Calculated properties

gas-phase dissociative electron attachment e⁻ + WO2Me2 → W(O)Me2⁻ + O by B2GP-PLYP-D3(BJ)//ωB97X-D3(BJ) (remark: not checked against measurements) => 0 K thermochemical threshold energy 6.78 eV
gaseous SiMe2(NH2)2, name: diaminodimethylsilane by ωB97X-D3(BJ) => distance from the silicon centre to a ligand carbon atom 1.872 Å, distance from the silicon centre to a ligand nitrogen atom 1.724 Å, C–Si–C valence angle 109 °, θ_min(C–Si–N) 106 °, largest ∠C–Si–N 116 °, N–Si–N valence angle 106 °
amorphous InGaZnO4 of low density (5.24 g/cm³), O atom (bonded to 1 In and 2 Ga; 3.86 Å from the defect) at interstitial H (charge -1; as H on metal; nearest metals In at 1.8 Å, Zn at 2.0 Å, Zn at 2.4 Å, Zn at 2.5 Å and In at 3.2 Å) by HSE06 on r2SCAN geometries (remark: such values missed their lab check; a learned potential made the glass; usually not the lowest form at this charge) => C_Q (e²qQ/h) of ¹⁷O 3.63 MHz
a free-standing (110) film of 10 cation layers cut from zinc blende (F-43m) AlN, indexed on a 4.4 × 4.4 × 4.4 Å cell, bare by PBEsol on r2SCAN+rVV10 geometries (remark: not checked against measurements) => γ_surf (mean of both faces) 2.46 J/m^2, energy relative to bulk wurtzite (P63mc) 457.8 meV per cation, energy of the crystal that it was cut from relative to the bulk wurtzite (P63mc) phase 44.7 meV per cation, absolute electrostatic potential energy difference between the vacuum regions on either side of the slab 0.00 eV
RuHCl₂⁻ + H dissociation channel of isolated RuH₂Cl₂⁻ by ωB97M-V//ωB97X-D3(BJ) (remark: not checked against measurements) => 0 K dissociation energy 2.49 eV
bulk crystalline HfF₄ in C2/c, etch reaction HfF4(s) + 2 PEt3(g) → HfF4(PEt3)2(g) by rev-vdW-DF2//r2SCAN+rVV10 (remark: only r2SCAN+rVV10 has a lab check's verdict) => overall reaction energy per atom removed 0.32 eV
(100) silicon with a 2×1 dimer reconstruction and every dimer atom singly F-terminated, etch step (*Si)2(*SiF)SiF + HF(g) → (*Si)2SiF2 + *SiHF (HF breaking the Si-Si dimer bond; biaxially strained by -2%), 1.14 nm² cell by r2SCAN+rVV10 => product Si-F bond length (new bond) 1.59 Å, product Si-H bond length (new bond) 1.47 Å
freestanding (011)-oriented Hf₀.₅Zr₀.₅O₂ thin film 6 cation layers thick, cut from the ferroelectric orthorhombic Pca2_1 phase, polar axis c, Hf and Zr in alternate planes, with 3 H2O taken up on each face and 1 × (H⁺ taken off on the positive face and H⁺ added on the negative face) per 37 Å² cell by one-shot HSE06 on r2SCAN+rVV10 orbitals and geometries (remark: this method missed its lab check; some molecules are loosely bound and turn easily; sensitive to the arrangement of H; the k-mesh can miss a band edge) => ionization energy (IE) from the bulk VBM at the face with positive polarization charge 7.19 eV, ionization energy from the bulk VBM at the negative polar surface 7.49 eV
bare W(110), bis(cyclopentadienyl)dimethylhafnium adsorbed on a full inhibitor layer of bis(dimethylamino)dimethylsilane (bound by SiMe2(NMe2)2 → SiC4H12N* + C2H6N*; 1.3 per nm²), 1.48 nm² cell by r2SCAN+rVV10 (remark: not checked against measurements) => ΔE_ads for the molecularly adsorbed state (negative = stable) -0.75 eV
pristine Ru(0001), reaction Ti(NMe2)4 → Ti(NMe2)3* + NMe2* (Ti(NMe2)4 = tetrakis(dimethylamido)titanium) at a full inhibitor layer of (dimethylamino)trimethylsilane (bound by SiMe3(NMe2) → SiC5H14N* + ½ H2; 1.9 per nm²), 1.57 nm² cell, gas at 10 Pa by transition-state theory on rev-vdW-DF2//r2SCAN+rVV10 (remark: not checked against measurements; from a constrained structure, not a true saddle; the inhibitors move aside, over an unknown barrier; the top may be a constrained point on the way into the layer; with estimated vibrations) => lg(k/s⁻¹) for the reaction starting from the adsorbed state, 250 °C -1.7
α-cristobalite SiO₂(101) surface with 4.9 single silanol groups per nm², band of the Si-O stretch of OH bonded to Si (mixed with the motion of the slab's own bonds; the lower in wavenumber of 2 such; one mode per cell) at the reacting site after the step O-H* + HfCl4 → O-HfCl3* + HCl, 1.6 nm² cell by r2SCAN+rVV10 (remark: not checked against measurements; the product may have lower forms) => IR intensity per cell from the dynamic dipole normal to the surface 35 km/mol
gaseous Ni(CO)3 by ωB97X-D3(BJ) => μ 0.00 D
Al₂O₃(0001) (α phase, clean surface), I atom (in I3Ti; bonded to Ti, and to Al of the surface; one of 3 alike) of reacted TiI4 (split into I3Ti (on Al and O) and I (on Al)), coverage 0.73 per nm² by r2SCAN ΔSCF on r2SCAN+rVV10 geometries (remark: not checked against measurements; other products may be lower) => initial-state part of the I 3d5/2 shift (relative to I bonded to Ti in gaseous titanium tetraiodide) -0.16 eV
180° (010) wall between ferroelectric domains of Pca21 orthorhombic Hf₀.₈₇₅Zr₀.₁₂₅O₂, with the tetragonal pattern reversed and the polar layers in register, which is locally Pbca, one random arrangement of 168 sites by r2SCAN+rVV10 => average hafnium bond length within a domain 2.144 Å, average zirconium bond length within a domain 2.157 Å, mean Hf bond length at the domain wall 2.142 Å
beryllium–iodine neutral-atom pair in isolation, lowest electronic state found, relative to the separate atoms by scalar-relativistic Hartree-Fock (remark: not checked against measurements) => interaction energy at a separation of 0.125 Å 9678.4 eV, interaction energy at a separation of 0.15 Å 7072.1 eV, interaction energy at a separation of 0.2 Å 4178.1 eV, interaction energy at a separation of 0.25 Å 2636.6 eV, interaction energy at a separation of 0.35 Å 1210.2 eV, interaction energy at a separation of 0.4 Å 876.3 eV
[GeCl₄] in aqueous solution, tetrahedral, singlet by ωB97M-V/SMD//B3LYP-D4 with no outer waters => HOMO energy -11.897 eV, lowest unoccupied molecular orbital (LUMO) energy (state may be diffuse) -0.634 eV, continuum solvation free energy ΔG_solv 2.1 kJ/mol, molecular dipole moment 0.00 D
electron-impact ion-pair formation from gas-phase B(NH₂)₃ yielding B(NH₂)₂⁺ and NH₂⁻ by B2GP-PLYP-D3(BJ)//ωB97X-D3(BJ) (remark: not checked against measurements) => 0 K thermochemical threshold energy 10.42 eV
the gas-phase reaction Fe(CO)4(PEt3) → Fe(CO)3(PEt3) + CO by a collision-limit estimate on ωB97M(2)//PBE0-D3(BJ) (remark: not checked against measurements; the functionals disagree widely; far from the other functionals; a ground state's spin is unsure) => log₁₀ of the upper-bound high-pressure-limit rate coefficient in s⁻¹ at 200 °C -12.6, log₁₀ of the upper-bound high-pressure-limit rate coefficient in s⁻¹ at 300 °C -6.9, log₁₀ of the upper-bound high-pressure-limit rate coefficient in s⁻¹ at 400 °C -2.9
clean TiN(100), ordered monolayer of the phosphonic acid C4H11O3P (R-PO(OH)2 → RPO3* + H2, R = butyl), 4.48 molecules per nm², 2 per cell by r2SCAN+rVV10 on rev-vdW-DF2 geometries (remark: this kind of calculation missed its lab check; such changes were mostly too negative) => change in work function after coating (Δφ) 2.06 eV
Hf₀.₅Zr₀.₅O₂:Y,Ta (3.12 and 3.12 cat%, respectively) in the monoclinic P21/c phase, stress-free, one quasi-random Hf15Zr15YTaO64 cell by DFT (LDA) => average low-frequency dielectric constant at constant strain 18.7, lowest principal static dielectric constant at constant strain 15.2, intermediate principal component of the static permittivity tensor (clamped) 19.4, highest principal component of the static clamped-strain permittivity 21.4
AuAl2 in Fm-3m, fluorite-type structure, in shear on (001) along [100], other stresses relaxed by DFT (PBEsol) (remark: not checked against measurements; the structure may change to another form before the highest stress) => engineering shear strain γ at the ideal shear strength 17.5 %
NbSi₂ in P6₂22, free-standing wire, 0.48 nm across and running along [2-1-10],, 6 atoms per repeat, as Nb2Si4 by DFT (r2SCAN) => fraction of bulk bonds broken in the ideal cut (bond cutoff 3.14 Å) 53 %, share of atoms with fewer nearest neighbours than in the bulk (ideal cut) 100 %
sp²-bonded amorphous phase of BN, one Ar atom, at one cell's bottleneck, in a ring of 8 B and 8 N atoms, centred 2.03 Å from the nearest atom of the undisturbed glass, closest contact Ar to B 2.45 Å by r2SCAN+rVV10 (remark: the glass is a bond-switching model) => jump length across the barrier 5.5 Å, maximum net displacement of a glass atom in the jump over the barrier 0.2 Å, single-hop migration barrier from the shallower site (coarser settings) 1.19 eV, migration energy Em for that individual jump from its deeper side, computed with coarser settings 1.98 eV
wurtzite-structure ZnS, stress-free by r2SCAN+rVV10 => average volume per cation 38.74 Å³, lattice parameter ratio c/a 1.642, mean wurtzite internal parameter u 0.3740